{"compound": "Si on the Mo site at the (112)[1-10] symmetric tilt grain boundary in C11b MoSi₂", "system": "substituting on the most compressed Mo site, one antisite atom per 0.82 nm²", "method": "r²SCAN", "remark": "not checked against measurements; the antisite atom relaxes over 1 Å off that site", "ΔE_seg from a substitutional site in bulk MoSi₂ (negative = attractive) [eV]": -2.31}